First-principles data

Sn(NMe2)4 adsorbed on chlorinated monoclinic HfO2(-111), with 2.3 terminal Cl and 6.9 bridging Cl per nm² (adsorbed as the whole molecule, 0.76 per square nanometre) was studied in r2SCAN+rVV10, where its shortest nonbonded distance from H of the adsorbed species to Cl of the substrate surface equals 2.72 Å, its largest Δd(Sn-N) on adsorption equals -0.014 Å and its largest Δd(C-N) on adsorption equals -0.010 Å. EtSH adsorbed on Si(111), with one Cl on each top Si atom (adsorbed as the whole molecule, 0.87 per square nanometre) was studied in r2SCAN+rVV10, where its shortest nonbonded distance from H of the adsorbed species to Cl of the substrate surface equals 2.80 Å. Within r2SCAN+rVV10, HBr/Cl/Si₀.₅Ge₀.₅(100)-(2×1) with 1 ML Cl, i.e. one Cl per surface dimer atom (adsorbed as the whole molecule, 0.82 per square nanometre) (remark: one random arrangement of the alloy) is found to have a shortest nonbonded distance from H of the adsorbed species to Cl of the substrate surface of 2.64 Å and a largest Δd(Br-H) on adsorption of 0.004 Å. SiHMe3 adsorbed on Ge(100)-(2×1), with one Cl on each dimer atom (adsorbed as the whole molecule, 0.78 per square nanometre) was studied in r2SCAN+rVV10, where its shortest nonbonded distance from H of the adsorbed species to Cl of the substrate surface equals 2.92 Å.